The Pb<sub>Al</sub> defect in AlZn<sub>2</sub>AgO<sub>4</sub> (#121) (substitution level 1/4) was studied in mTASK, where its cell spin magnetic moment equals 0.916 μ_B and its maximum spin magnetic moment on a single atom equals 0.145 μ_B.

A (110) slab of FeLiCs<sub>2</sub>Cl<sub>6</sub> (thickness ≈ 14 Å, F substituted for the outermost Cl) was studied in DFT-LDA, where its maximum spin magnetic moment on a single atom equals 3.973 μ_B.

Within HISS, Zn substituting for Ga in a sheet of In3GaSe3S (1 in 4) (remark: doubtful) is found to have a VBM depth below vacuum of 6.55 eV.

A neutral Mn interstitial in YMnSi (Pnma) (24-atom cell) was studied in r²SCAN, where its largest atomic shift in the host crystal equals 0.963 Å.

a LaOH(110) slab (#216) (7.9 Å thin film) was studied in GGA-PBEsol, where its surface energy equals 0.79 J/m².

Within r²SCAN, a rutile MoO<sub>2</sub>(110) slab (3.5 Å thin film) is found to have a work function φ of 5.68 eV. In the lab, MoO2 (P21/c) shows a work function of 5.9 eV (photoemission spectroscopy).

Within HSE, the As<sub>Se</sub> defect (site 3 of 3) in La<sub>2</sub>Cs<sub>2</sub>SSe<sub>3</sub> (#156) (substitution level 1/12) is found to have a calculated largest energy gap near the Fermi level of 1.871 eV, a calculated HOMO-LUMO gap of 0.000 eV, a cell spin magnetic moment of 1 μ_B and a maximum spin magnetic moment on a single atom of 0.341 μ_B.

Within HSE, the Mn<sub>Sc</sub> defect in AuScCaTe<sub>3</sub> (#11) (substitution level 1/4) (remark: doubtful: the moment doesn't fit the electron count, so bands are partly filled on this k-mesh) is found to have a calculated largest energy gap near the Fermi level of 0.578 eV, a calculated HOMO-LUMO gap of 0.000 eV, a cell spin magnetic moment of 4.75 μ_B and a maximum spin magnetic moment on a single atom of 4.601 μ_B.

Zn<sub>4</sub>AgLa<sub>5</sub> (#123) was studied in PET-OMat-S (machine-learned potential), where its formation energy from the elements equals -0.32 eV atom⁻¹.

Within HSE, Sn<sub>3</sub>SbBi<sub>3</sub> (#2) is found to have a formation energy from the elements of 0.10 eV atom⁻¹.

Within HSE, a neutral Pt-on-Y antisite (6-fold site) in Y2Pt5Cu5 (Pmmm) (24-atom cell, from the pure elements) (remark: doubtful: it includes the strain energy of another functional's geometry) is found to have a formation enthalpy of 3.66 eV.

an ordered In<sub>0.5</sub>Ga<sub>0.5</sub>Bi(110) slab (#12) (12.8 Å thin film) was studied in HSE (remark: doubtful), where its DOS near E<sub>F</sub> (about ±0.2 eV) equals 0.335 states/eV per atom.

Ta<sub>4</sub>WCrZr<sub>2</sub>C<sub>8</sub> (#2) was studied in r²SCAN, where its avg. distance from W to its 6 NNs equals 2.227 Å.

RuTa<sub>3</sub> (#123) was studied in GGA-PBEsol, where its volume per atom equals 16.5 Å³/atom.

Within r²SCAN, a Bi<sub>2</sub>SSe<sub>2</sub>(001) slab (#62) (5.8 Å thin film) is found to have a surface energy of 0.32 J/m².

Al<sub>5</sub>Ga<sub>2</sub>As<sub>7</sub> (#160) was studied in HSEsol, where its calculated largest energy gap near the Fermi level equals 1.848 eV and its calculated HOMO-LUMO gap equals 1.848 eV.